rev-vdW-DF2 gives an adlayer of atomic C on Al-terminated D023-ZrAl3(110) (1.47 nm² cell) (remark: not checked against measurements) an average formation energy per adsorbed species at 0.7 per square nanometre, relative to CH4 and H2 in the gas phase of 1.89 eV. r2SCAN on r2SCAN+rVV10 geometries predicts that intact adsorbed NF3 on clean m-HfO2(-111) (coverage = 0.76/nm2) (remark: at best metastable, as a reacted form is lower) has a change in vacuum level on adsorption (after minus before) of -0.16 eV.